First-principles data

compound, symmetry, system, functional, calculated smallest direct gap [eV]
LiAs3O8, C2/m, under biaxial strain of +3% in the (001) plane, GW (G0W0@HSE06), 4.117